With TM, we obtain for NiPtFe3Mn [Pmm2] (remark: doubtful) a net spin moment of 0.98 μB/atom.
With BEEF-vdW, we obtain for Ni5Co5Fe2 [C2/m] a net spin moment of 1.37 μB/atom.
With MGGAC, we obtain for Co5Si [Cmmm] (spins alternating (100) planes) a net spin moment of 0.00 μB/atom.
Calculations on MnP [Pnma] with r²SCAN yield a net spin moment of 0.81 μB/atom. As measured, MnP (Pnma) has a saturation moment per atom of 0.6 μB.